First-principles data

Compound & Theory & Remark & E$_{TS}$ − E$_{IS}$, with the adsorbed reactant as initial state [eV] \\
\hline
CHCHCHC(ads) → CCHCHC(ads) + H(ads) on the Rh(111) surface & optB88-vdW//rev-vdW-DF2 & the same calculation in rev-vdW-DF2 missed its lab check & 0.38 \\
SiBr$_{2}$N(CH$_{3}$)$_{2}$* dissociation to N(CH$_{3}$)$_{2}$* + SiBr$_{2}$* on NbSi$_{2}$(10$\bar{1}$2)-Si & rev-vdW-DF2 & this method missed its lab check & 0.53 \\